Simulation summary

Task: estimate the PET-MAD-S 1.6 (machine-learned potential) result for MgSn2Te4Zn (space group P2/m, #10).
Answer: bulk modulus 44 GPa

Q: What does HSE06 give for Zr6CrSb2 (space group P-62m)?
A: The bulk modulus is 119 GPa.

Q: What does PBEsol give for AuFPbTe (space group P4/nmm, #129) (fixed AgPbTeF cell)?
A: The bulk modulus is 60 GPa.

Task: estimate the PBEsol result for AsMnNa (space group P4/nmm, #129) (at 4.5 GPa).
Answer: bulk modulus 78 GPa

Q: What does EAM (force field) give for Al3Cu3Ni (space group R3m, #160) (remark: doubtful: it relaxed to a cell whose proportions differ from the given one's by over 8%)?
A: The bulk modulus is 84 GPa.

Task: estimate the MACE-MPA-0 (machine-learned potential) result for PbLaZnNbO6 (space group R3).
Answer: bulk modulus 94 GPa

Q: What does PBEsol give for Ga3Nb4 (space group P6/mmm, #191)?
A: The bulk modulus is 175 GPa.

Task: estimate the PET-OMat-S (machine-learned potential) result for CoNi2Pt (space group P4/mmm, #123).
Answer: bulk modulus 183 GPa

Q: What does r²SCAN give for Pb7Se8Sn (space group Fm-3m, #225) (fixed Pb7SnS8 cell)?
A: The bulk modulus is 78 GPa.

Task: estimate the r²SCAN result for Ni5Rh3 (space group I-4m2, #119) (remark: doubtful).
Answer: bulk modulus 223 GPa

Task: estimate the MACE-MPA-0 (machine-learned potential) result for BiCa2HfO6 (space group R3, #146).
Answer: bulk modulus 123 GPa

Task: estimate the PBEsol result for Cu2Ni7 (space group P-62m, #189).
Answer: bulk modulus 211 GPa

Task: estimate the PBEsol result for Cu3La4Rh (space group Pmm2, #25).
Answer: bulk modulus 57 GPa

Measurements on Nb (bcc, Im-3m) find a bulk modulus of 170.3 GPa (polycrystal, 298 K).
Task: estimate the HSE06 result for niobium (Nb) (space group Fd-3m, #227).
Answer: bulk modulus 186 GPa

Q: What does PBEsol give for CuNiPd4Sn2 (space group Pmmm, #47)?
A: The bulk modulus is 173 GPa.

Task: estimate the HSE06 result for PtSi2 (space group Pnnm, #58).
Answer: bulk modulus 172 GPa

Q: What does vdW-DF give for Sr2AuO2I (space group R-3m)?
A: The bulk modulus is 44 GPa.

Q: What does MACE-MPA-0+D3(BJ) (machine-learned potential) give for Al2Ga2N5Sc (space group I-4m2, #119)?
A: The bulk modulus is 169 GPa.

Q: What does r²SCAN give for SbTa (space group P2_13, #198)?
A: The bulk modulus is 155 GPa.

Task: estimate the SevenNet-l3i5 (machine-learned potential) result for Cl2O2Sn2Zn (space group C2/m, #12).
Answer: bulk modulus 20 GPa

Q: What does PBEsol give for FeIr2W (space group P4/mmm, #123)?
A: The bulk modulus is 361 GPa.

Q: What does SevenNet-l3i5 (machine-learned potential) give for O3Sr2Y (space group P-3m1, #164) (P-3m1-ordered, unlike-pair fraction 17%)?
A: The bulk modulus is 90 GPa.

Task: estimate the rev-vdW-DF2 result for GeSSe (space group P63mc).
Answer: bulk modulus 37 GPa

Q: What does PET-OMat-S (machine-learned potential) give for Ge2Se5 (space group C2/m, #12)?
A: The bulk modulus is 15 GPa.